{"compound": "Cs3LiAg2Te3", "space_group": "P3m1", "method": "DFT (r2SCAN)", "clamped-ion dielectric permittivity ε(∞)": 5.51}
{"compound": "AcLaF₆", "space_group": "No. 200", "method": "DFT (r2SCAN)", "clamped-ion dielectric permittivity ε(∞)": 2.94, "lowest optical phonon frequency at Γ [cm^-1]": 103, "highest zone-centre vibrational frequency including the LO shift [cm^-1]": 512}
{"compound": "HgBi₂Se₂Cl₄", "space_group": "No. 12", "method": "DFT-PBEsol", "clamped-ion dielectric permittivity ε(∞)": 7.21, "lowest optical phonon frequency at Γ [cm^-1]": 30, "highest zone-centre vibrational frequency including the LO shift [cm^-1]": 249, "mean polar phonon frequency [cm^-1]": 53}
{"compound": "AuLiAs₂I₈", "space_group": "No. 5", "method": "DFT (r2SCAN)", "clamped-ion dielectric permittivity ε(∞)": 5.56, "lowest optical phonon frequency at Γ [cm^-1]": 15, "highest zone-centre vibrational frequency including the LO shift [cm^-1]": 246}
{"compound": "Na₃AlF₆ (trisodium hexafluoroaluminate)", "space_group": "No. 146", "method": "DFT (r2SCAN)", "clamped-ion dielectric permittivity ε(∞)": 1.82}
{"compound": "In₂O₆C₄", "space_group": "No. 12", "method": "DFT (r2SCAN)", "clamped-ion dielectric permittivity ε(∞)": 3.81}
{"compound": "KIO₃ (potassium iodate)", "space_group": "No. 7", "method": "DFT (r2SCAN)", "clamped-ion dielectric permittivity ε(∞)": 3.23, "lowest optical phonon frequency at Γ [cm^-1]": 42, "highest zone-centre vibrational frequency including the LO shift [cm^-1]": 814, "mean polar phonon frequency [cm^-1]": 81}
{"compound": "orthorhombic BaCl2", "space_group": "Pnma", "method": "DFT (r2SCAN)", "clamped-ion dielectric permittivity ε(∞)": 3.11}
{"compound": "Ti₂SrBaN₄", "space_group": "No. 99", "method": "DFT (r2SCAN)", "clamped-ion dielectric permittivity ε(∞)": 7.46, "lowest optical phonon frequency at Γ [cm^-1]": 95, "highest zone-centre vibrational frequency including the LO shift [cm^-1]": 836, "mean polar phonon frequency [cm^-1]": 169}
{"compound": "BiOBr₂", "space_group": "No. 12", "method": "DFT (r2SCAN)", "clamped-ion dielectric permittivity ε(∞)": 5.39}
{"compound": "Al₂O₄", "space_group": "No. 12", "method": "hybrid DFT (HSE06)", "clamped-ion dielectric permittivity ε(∞)": 2.84, "lowest optical phonon frequency at Γ [cm^-1]": 257, "highest zone-centre vibrational frequency including the LO shift [cm^-1]": 1099}
{"compound": "NaLaSe2", "space_group": "R-3m", "method": "DFT (r2SCAN)", "clamped-ion dielectric permittivity ε(∞)": 5.30, "lowest optical phonon frequency at Γ [cm^-1]": 106, "highest zone-centre vibrational frequency including the LO shift [cm^-1]": 213}
{"compound": "V₂AlCoO₈", "space_group": "No. 8", "method": "DFT-PBE", "clamped-ion dielectric permittivity ε(∞)": 8.95, "lowest optical phonon frequency at Γ [cm^-1]": 134, "highest zone-centre vibrational frequency including the LO shift [cm^-1]": 981, "birefringence in the static limit": 2.55, "lowest polar phonon frequency [cm^-1]": 134}
{"compound": "AlNa₃P₂", "space_group": "No. 72", "method": "DFT (r2SCAN)", "clamped-ion dielectric permittivity ε(∞)": 5.69, "wavenumber of the softest optical phonon [cm^-1]": 68, "highest zone-centre vibrational frequency including the LO shift [cm^-1]": 420, "ν(Na) for oscillation in unison with its own images [cm^-1]": 162}
{"compound": "MgBaB₂O₅", "space_group": "No. 5", "method": "DFT (r2SCAN)", "clamped-ion dielectric permittivity ε(∞)": 2.74}
{"compound": "MoV₄O₁₃", "space_group": "No. 25", "method": "DFT (r2SCAN)", "clamped-ion dielectric permittivity ε(∞)": 5.29, "wavenumber of the softest optical phonon [cm^-1]": -68, "highest zone-centre vibrational frequency including the LO shift [cm^-1]": 1098, "highest principal index of refraction": 2.50, "maximum principal value of the vanadium Born effective charge tensor [e]": 7.04}
{"compound": "Li2ZnBr4", "space_group": "Pmn21", "method": "DFT (r2SCAN)", "clamped-ion dielectric permittivity ε(∞)": 2.98}
{"compound": "BiKO₂", "space_group": "No. 15", "method": "DFT (r2SCAN)", "clamped-ion dielectric permittivity ε(∞)": 3.95, "lowest optical phonon frequency at Γ [cm^-1]": 66, "highest zone-centre vibrational frequency including the LO shift [cm^-1]": 590}
{"compound": "BiTeCl (bismuth telluride chloride)", "space_group": "No. 11", "method": "DFT (r2SCAN)", "clamped-ion dielectric permittivity ε(∞)": 7.91}
{"compound": "YSeO₃F", "space_group": "No. 11", "method": "hybrid DFT (HSE06)", "clamped-ion dielectric permittivity ε(∞)": 2.68, "lowest optical phonon frequency at Γ [cm^-1]": 52, "highest zone-centre vibrational frequency including the LO shift [cm^-1]": 932}
{"compound": "BaHfS₃ (barium hafnium sulfide)", "space_group": "No. 140", "method": "DFT (r2SCAN)", "clamped-ion dielectric permittivity ε(∞)": 7.77}
{"compound": "Cd₂LiBrCl₄", "space_group": "No. 160", "method": "HSE06+D3", "clamped-ion dielectric permittivity ε(∞)": 3.18, "lowest optical phonon frequency at Γ [cm^-1]": 20, "highest zone-centre vibrational frequency including the LO shift [cm^-1]": 474, "lowest principal static relative permittivity": 7.45}
{"compound": "SnLiBr₃", "space_group": "No. 173", "method": "DFT (r2SCAN)", "clamped-ion dielectric permittivity ε(∞)": 4.68}
{"compound": "SnPbS₂", "space_group": "No. 26", "method": "DFT (r2SCAN)", "clamped-ion dielectric permittivity ε(∞)": 11.91}
{"compound": "rhombohedral lanthanum gallium oxide", "method": "DFT (r2SCAN)", "clamped-ion dielectric permittivity ε(∞)": 4.65, "lowest optical phonon frequency at Γ [cm^-1]": 37, "highest zone-centre vibrational frequency including the LO shift [cm^-1]": 719, "mean polar phonon frequency [cm^-1]": 160}
{"compound": "LaAgI₄O₁₂", "space_group": "No. 9", "method": "DFT (r2SCAN)", "clamped-ion dielectric permittivity ε(∞)": 3.99}
{"compound": "PO₂", "space_group": "No. 9", "method": "hybrid DFT (HSE06)", "clamped-ion dielectric permittivity ε(∞)": 2.47, "lowest optical phonon frequency at Γ [cm^-1]": 67, "highest zone-centre vibrational frequency including the LO shift [cm^-1]": 1358}
{"compound": "LiPaN2", "space_group": "R-3m", "method": "DFT (r2SCAN)", "clamped-ion dielectric permittivity ε(∞)": 8.18, "lowest optical phonon frequency at Γ [cm^-1]": 95, "highest zone-centre vibrational frequency including the LO shift [cm^-1]": 658}
{"compound": "LaTeCl", "space_group": "No. 129", "method": "DFT (r2SCAN)", "clamped-ion dielectric permittivity ε(∞)": 7.50}
{"compound": "ThGe2O6", "space_group": "R32", "method": "DFT-PBEsol", "clamped-ion dielectric permittivity ε(∞)": 5.03, "lowest optical phonon frequency at Γ [cm^-1]": -18, "highest zone-centre vibrational frequency including the LO shift [cm^-1]": 804}
{"compound": "BaHAsO₃", "space_group": "No. 11", "method": "DFT (r2SCAN)", "clamped-ion dielectric permittivity ε(∞)": 3.40, "lowest optical phonon frequency at Γ [cm^-1]": 52, "highest zone-centre vibrational frequency including the LO shift [cm^-1]": 3665}
{"compound": "SnK₂Si₂O₇", "space_group": "No. 148", "method": "DFT (r2SCAN)", "clamped-ion dielectric permittivity ε(∞)": 2.78}